a slab model of the orthorhombic Pca21 HfO2 (011) surface (free-standing, 8 cation layers) (polar axis c, at -3% biaxial strain, bare) was studied in one-shot HSE06 on r²SCAN+rVV10 orbitals and geometries (remark: not checked against measurements; includes the effect of the field from its faces' net charge; it may have no barrier to the lower form; only metastable), where its surface excess energy per unit area, averaged over both sides and referenced to the equally strained crystal equals 2.051 J/m² and its relative energy (unstrained monoclinic P21/c bulk taken as zero) equals 714.9 meV per cation.
a slab model of the orthorhombic Pca21 Hf0.5Zr0.5O2 (111) surface (free-standing, 5 cation layers) (polar axis c, Hf and Zr in alternate planes, at -1.5% biaxial strain, bare) was studied in PBEsol on r²SCAN+rVV10 geometries (remark: not checked against measurements; includes the effect of the field from its faces' net charge), where its surface excess energy per unit area, averaged over both sides and referenced to the equally strained crystal equals 1.298 J/m² and its relative energy (unstrained monoclinic P21/c bulk taken as zero) equals 427.3 meV per cation.
a slab model of the orthorhombic Pca21 ZrO2 (111) surface (free-standing, 5 cation layers) (polar axis c, with 4 × (O replaced by 2 F) on each face per 46 Å² cell) was studied in r²SCAN+rVV10 (remark: not checked against measurements; includes the effect of the field from its faces' net charge), where its slab excess energy over the bulk crystal and isolated HF and H2O at 0 K, divided by the combined area of both faces equals -0.900 J/m², its total energy referenced to the monoclinic (P21/c) bulk crystal and isolated HF and H2O at T = 0 K equals -222.3 meV per cation and its energy of the exchange reaction between the bare film and HF, evolving H2O, per O replaced by 2 F (negative if exothermic) equals -1.777 eV.